Simulation summary

InP (space group F-43m, No. 216), ordered Be-for-In substitution (1 per 8 In sites), F-43m In$_{7}$BeP$_{8}$ cell, zero net charge, [111] tensile loading, transverse and shear stresses relaxed | DFT-r2SCAN | volume change (at 1% tensile strain) 0.4 % | volume change (at 2.5% tensile strain) 1.2 % | volume change (at 5% tensile strain) 2.4 % | volume change (at 7.5% tensile strain) 3.9 % | volume change (at 8.8% tensile strain) 4.6 % | volume change (at 10% tensile strain) 5.6 %
ScF$_{3}$(100) at its fivefold site, reaction Sc* + 3 F* + 2 CH3CN(g) → Sc vacancy + ScF3(CH3CN)2(g) at a top Sc atom (originally bonded to 5 F), cell area 1.62 nm² | r2SCAN+rVV10 (remark: not checked against measurements; includes a rearrangement of the surface; the vacancy's form may be peculiar to r2SCAN+rVV10) | overall reaction energy per atom removed 3.44 eV
clean InSb(110), reaction Sb(CH3)3(g) → Sb(CH3)2* + CH3* (dissociative adsorption; Sb(CH3)2 goes to the Sb atom and CH3 to the In atom) at two bonded surface atoms (bare In and bare Sb), 1.80 nm² cell | r2SCAN+rVV10 | zero-point correction to the activation barrier (from the adsorbed state) -0.04 eV | zero-point correction to the transition-state energy (relative to the separated reactants) 0.01 eV | zero-point correction to the adsorption energy before reaction 0.05 eV | zero-point correction to the reaction energy (from the separated reactants to the product) 0.00 eV
HfSSe (Se-Hf-S from the top) on HfSe$_{2}$ halfway between AbC AbC and AbC BcA stacking, sites labeled bottom to top, uppercase for anions and lowercase for cations, strained to the same lattice parameter | HSE06-D3(BJ) on r2SCAN+rVV10 geometries (remark: not checked against measurements) | electrostatic potential step (vacuum above minus below) -54.2 mV
diamond cubic Si, Bi$_{Si}$-S$_{Si}$ pair, total magnetization (μB): 0 for q = +1, 1 for q = 0 | DFT-r2SCAN (remark: it has rearranged away from the named sites; depends on the cell's size; such values missed their lab check) | emission width at 0 K (hole capture at charge 0) 0.08 eV
Si-site P substitution at the coincidence interface joining Pnma NiSi(010) to Ta-terminated WC-type TaN(0001), solute occupying the most open Si site, one per 1.42 nm², surface cells matched 5:19, rotated by 7.4°, TaN strained 3.5% and -3% | DFT-r2SCAN (remark: not checked against measurements; an idealized interface, with no sites tried inside the TaN) | segregation energy from a substitutional site in bulk NiSi (negative if bound) -0.01 eV
HfO2/SiO2 on Si(001), O vacancy (charge +2; 0.1 Å into the amorphous HfO2 from the SiO2/HfO2 interface nearest the channel's upper face; nearest its centre are O at 0.7 Å, Hf at 2.2 Å and Hf at 2.3 Å) in a stack | PBEsol on HSE06 geometries (remark: atoms' shifts narrowly missed their lab check; one small model of the interface; includes a wider rearrangement of the stack; atoms move off their sites) | initial-state O 1s binding-energy shift caused by the defect (one atom 2.7 Å from the defect's centre) 0.25 eV | initial-state O 1s binding-energy shift caused by the defect (one atom 2.8 Å from the defect's centre) 0.69 eV | initial-state O 1s binding-energy shift caused by the defect (one atom 2.9 Å from the defect's centre) 0.53 eV | initial-state O 1s binding-energy shift caused by the defect (one atom 3.0 Å from the defect's centre, the 3rd highest in value of 3 sorts there) 0.28 eV | initial-state O 1s binding-energy shift caused by the defect (mean over 2 atoms 3.0 Å from the defect's centre, the 2nd highest in value of 3 sorts there) 0.42 eV | initial-state O 1s binding-energy shift caused by the defect (one atom 3.0 Å from the defect's centre, the highest in value of 3 sorts there) 0.61 eV
bare Pt(111), ordered monolayer of the sulfonic acid C8H18O3S (R-SO3H → RSO3* + ½ H2, R = octyl), 3.75 molecules per nm², 1 per cell | BEEF-vdW on rev-vdW-DF2 geometries (remark: this kind of calculation missed its lab check; such changes were mostly too negative) | change in work function on coating -0.07 eV
polar orthorhombic (Pca21) ZrO2 with Y on 6.25% of the cation sites and Nb on 6.25% of the cation sites, clamped to the polar phase's (001) plane at +2% biaxial strain, in its own lowest orientation, one quasi-random Zr28Y2Nb2O64 cell | DFT-r2SCAN (remark: not checked against measurements) | energy relative to the polar Pca21 film -10.5 meV per formula unit
a-SiOC (9 at.% C, H-free, Si$_{42}$C$_{10}$O$_{64}$ supercell), reaction Si-O + H2S → Si-SH + H-O of one molecule with one Si-O bond, one bond chosen as representative, 1.67 Å long, coordination 3 O + 1 C at the attacked Si and 2 Si at the leaving O, angle at that O 131° | r2SCAN+rVV10 (remark: the glass is a bond-switching model; the highest of 2 saddles) | theoretical gap of the cell at Γ (at the transition state) 3.79 eV
amorphous In-Ga mixed oxide with a molar In-to-Ga ratio of 3:1, In atom (with a share of the trapped electrons; neighbours O at 2.16, 2.18, 2.25, 2.44 and 2.52 Å; nearest metal In at 3.24 Å; 2.05 Å from the defect) at an O vacancy (charge 0; the missing O was bonded to 4 In; nearest metals In at 1.8 Å, In at 2.0 Å, In at 2.4 Å, In at 2.6 Å and In at 3.3 Å) | LAK ΔSCF on r2SCAN geometries (remark: not checked against measurements; a learned potential made the glass; it may ionize in a larger cell) | core-level In 3d binding-energy shift (relative to its element's mean in the defect-free film) -0.04 eV
single Sc atom on freestanding monolayer 1H-WSe$_{2}$ with one W and three adjacent Se atoms removed from the upper face | r2SCAN+rVV10 (remark: this method missed its lab check) | binding energy (at its deepest site, against the free atom, positive if bound) 6.37 eV | energy relative to the free atom (at the transition state for passing through) -5.96 eV | energy relative to bulk Sc (at its deepest site) -2.18 eV | energy relative to bulk Sc (at the transition state for passing through) -1.76 eV | energy relative to an adatom on the pristine sheet (at its deepest site) -4.80 eV | energy relative to an adatom on the pristine sheet (at the transition state for passing through) -4.38 eV